Calculations on V6Cu3Ag (space group Amm2) (-2% biaxial strain in the (100) plane) with vdW-DF2 yield an electronic density of states near the Fermi level (within about 0.2 eV) of 0.787 states/eV per atom. With HSE, we obtain for GaSbO4 (space group C2/m) (+0.75% shear strain between [010] and [001]) a computed electronic band gap of 3.22 eV. With HSE, we obtain for zinc metasilicate (space group R3̄c, #167) an effective mass of electrons of 0.34 m0. Calculations on HgMgSe2 (space group Cmc21) (on the lattice of CdMgSe2) with TM yield an effective mass of electrons of 0.22 m0. With GGA-PBEsol, we obtain for Ag2HgGeS2Se2 (space group Fmm2) a B0 of 60 GPa. Calculations on MgCd6S7 (space group R3m) (+1.5% biaxial strain in the (0001) plane) with GGA-PBEsol yield a cell volume per atom of 24.9 Å^3/atom. With HSE06+D3, we obtain for C₇H₆N₂ (space group P2₁, #4) (pressure: 0.5 GPa) an a-axis length of 7.372 Å, a unit cell dimension b of 5.655 Å, a cell parameter along the c axis of 7.570 Å, a density of 1.425 g/cc, an average nearest-neighbor distance ⟨dNN⟩ of 1.129 Å and a shortest N–neighbor distance in the first coordination shell of 1.026 Å. With revTPSS, we obtain for Sc2TiNbGe2 (space group P-4m2) (+3% biaxial strain in the (001) plane) an electronic density of states near the Fermi level (within about 0.2 eV) of 0.703 states/eV per atom. Calculations on Sn7Si2C (space group R3m) with r²SCAN yield a cell volume per atom of 28.7 Å^3/atom. Calculations on GaAu₃Mg₄ (space group R3̄m, #166) with r2SCAN+D3(BJ) yield an electronic density of states near the Fermi level (within about 0.2 eV) of 0.269 states/eV per atom. With r²SCAN, we obtain for Ga₆As₃Sb₂Bi (space group C2/m, #12) a mean distance between the gallium site and the 6 closest atoms of 2.800 Å. Calculations on HfInAlMgO₆ (space group R3, #146) with GGA-PBEsol yield a ΔEf of -2.80 eV atom⁻¹. With PET-OMat-S (machine-learned potential), we obtain for MnCu2 (space group Immm) (remark: doubtful: it relaxed to a cell whose proportions differ from the given one's by over 8%) an arithmetic mean of the Voigt and Reuss shear moduli of 38.70 GPa, an E_Hill of 105.3 GPa, an isotropic Poisson ratio (VRH) of 0.360, a longitudinal acoustic velocity (polycrystalline average) of 4.713 km s⁻¹, a shear sound speed (polycrystalline) of 2.203 km s⁻¹ and an elastic-constant Debye temperature TD of 317.1 K. With PET-OMat-S (machine-learned potential), we obtain for ordered Zr₀.₅Ti₀.₅O₂ (space group P4̄2₁m, #113) (uniaxial [001] strain of +2%, laterally clamped) a strain-induced change in total energy of 6.210 meV/atom and a uniaxial stress σ (positive in tension) of 8.197 GPa. With PET-OMat-S (machine-learned potential), we obtain for Sn₂Pt₅ (space group P4/mmm, #123) (remark: without LO-TO splitting) a top zone-centre optical mode of 196 1/cm. Experiment gives unstrained Fe (Im-3m) a saturation moment per atom of 2.22 μB (bulk). With PBEsol+SOC, we obtain for Fe (space group Fm-3m) (+1% uniaxial strain along [111]) (remark: doubtful) a net magnetization of 0.44 μ_B/atom.